Q: What does r²SCAN give for S substituting for As (site 3 of 4) in In2Al5P3As4 in R3m (1 in 12)?
A: The cell parameter a is 4.028 Å, the lattice parameter c is 69.65 Å, the ⟨d⟩ from the doped site to its 4 NNs is 2.525 Å and the relative change in mean atomic volume is -0.099 %.

Task: estimate the r²SCAN result for a B substitutional on Zn in ZnGaAlS4 in I-4 (substitution level 1/5).
Answer: calculated widest DOS gap near the Fermi level EF 3.385 eV and calculated energy separation between the highest filled and lowest empty states 0.000 eV

Task: estimate the r²SCAN result for Fr2ZnCdSb2 in Amm2.
Answer: volume 40.1 Å³/atom

Task: estimate the r2SCAN+rVV10 result for a neutral Y vacancy in YFeC in P4_2/mmc (vs. pure elements, 24 atoms/cell).
Answer: defect formation enthalpy ΔHf 5.89 eV

Q: What does r²SCAN give for a (0 1 0)-oriented surface of CdZn3S3Te in Cm (7.9 Å slab)?
A: The surface energy per unit area is 0.22 J/m².

Task: estimate the HSE result for a (1 0 0)-oriented surface of NbRhNi in Amm2 (17.3 Å slab).
Answer: calculated bandgap 0.00 eV

Task: estimate the HSE result for a neutral Sc antisite on the Br site in a sheet of ScOBr (24-atom supercell) (remark: doubtful).
Answer: electron affinity (EA) 2.62 eV

Task: estimate the r²SCAN result for a (010) film of Hf2Co2Zn (about 10 Å thick (on the ordered crystal's own axes), with Fe for the outermost Co).
Answer: total magnetic moment per atom 0.36 μB per atom